When Pt_Hf in HfZrO4 [No. 4] (chemically ordered alloy) is calculated with DD-RSH-CAM (remark: spin-orbit coupling matters here, and is left out; less sure for a partly filled d or f shell; the carriers may be the host's own; a charge may not be stable), the (2+/+) defect level above the top of the valence band is 0.96 eV and the (2+/+) defect level below the bottom of the conduction band is 5.76 eV.
When Zn on Si's site in 4H-SiC [P63mc] (on the hexagonal site of Si, net spin 1 μB at charge -1 and 0 μB at charge -2) is calculated with r²SCAN (remark: this method missed its lab check), the (−/2−) defect level above the top of the valence band is 0.98 eV and the (−/2−) defect level below the bottom of the conduction band is 1.62 eV.
We ran r²SCAN on the S_O–Ti_Hf complex in baddeleyite-type HfO2 (lowest formation energy configuration for each q) (remark: its two charges lie on unlike sites or axes; not checked against measurements) and found that its (0/−) defect level above the top of the valence band is 3.31 eV, its dε(0/-1)/dP, referenced to the VBM is -29 meV/GPa and its pressure derivative of the (0/-1) level depth below the conduction-band minimum is 34 meV/GPa.
When Pd_i in rhombohedral BaTiO3 [No. 160] is calculated with HSE (remark: a lower state may be missing; less sure for a partly filled d or f shell; a charge may not be stable; the host's gap is unsure; this method missed its lab check), the (4+/3+) defect level above the top of the valence band is 0.25 eV, the (4+/3+) defect level below the bottom of the conduction band is 3.91 eV, the (3+/2+) defect level above the top of the valence band is 0.28 eV and the (3+/2+) defect level below the bottom of the conduction band is 3.88 eV.